1. aqueous [As(OH)3], trigonal pyramidal, singlet: B3LYP-D4/C-PCM with 12 explicit outer waters (remark: a structure keeps a stray imaginary mode) mean bond length ⟨As–OH⟩ 1.814 Å, average number of solute–outer water hydrogen bonds with the solute as donor 3, average number of hydrogen bonds accepted from outer-sphere water molecules 3.7